Crystal; Case; Method; Remark; Energy change on moving the solute from a substitutional site in bulk Ru to the segregation site [eV]
(21-31) twin in hcp Ru doped with Cu at the boundary; substituting for Ru 2.2 Å from the boundary plane, one solute atom per 0.93 nm²; r2SCAN; this method missed its lab check; -0.41